DFT results

Within mTASK, an Au_{Ag} center (next to 9 Ag and 3 Cu) in Ag-Cu-Al compound Ag2Cu5Al5 (P3m1) (1 in 8) is found to have an electronic DOS in a window of about ±0.4 eV centered on the Fermi energy of 0.269 states/eV per atom.

A neutral V_{Mg} center (8-fold site) in Sr-Mg-Zn compound Sr2Mg6Zn3 (P31m) (33-atom cell) was studied in PBEsol, where its electronic DOS in a window of about ±0.4 eV centered on the Fermi energy equals 0.614 states/eV per atom.

Within r2SCAN, a neutral Cu_{i} center in silver trifluoride (Im-3) (32-atom cell) is found to have an electronic DOS in a window of about ±0.4 eV centered on the Fermi energy of 0.223 states/eV per atom.

A neutral V_{Pd} center (next to 3 Mg, 6 Pd, 4 Sc and 1 Sn) in Mg-Sc-Pd-Sn compound MgSc2Pd4Sn (R-3m) (32-atom cell) was studied in GAM, where its electronic DOS in a window of about ±0.4 eV centered on the Fermi energy equals 0.519 states/eV per atom.

MoWCoNi4Cu (I4mm) was studied in BEEF-vdW, where its electronic DOS in a window of about ±0.4 eV centered on the Fermi energy equals 1.352 states/eV per atom, its spin polarisation near the Fermi level equals 20.64 % and its highest spin moment of any atom equals 1.245 Bohr magnetons.

A neutral V_{Ni} center (next to 6 Cu and 6 Ni) in Ni-Cu compound Ni7Cu2 (P-31m) (27-atom cell) was studied in r2SCAN, where its electronic DOS in a window of about ±0.4 eV centered on the Fermi energy equals 1.052 states/eV per atom, its spin polarisation near the Fermi level equals -70.17 %, its net spin magnetisation per cell equals 13.68 Bohr magnetons and its highest spin moment of any atom equals 0.781 Bohr magnetons.

Within r2SCAN, a Si_{Ir} center in A15 Nb3Ir (12.5% Si) is found to have an electronic DOS in a window of about ±0.4 eV centered on the Fermi energy of 0.679 states/eV per atom.

Pt2Pd4B (Fddd) was studied in BEEF-vdW, where its electronic DOS in a window of about ±0.4 eV centered on the Fermi energy equals 0.973 states/eV per atom.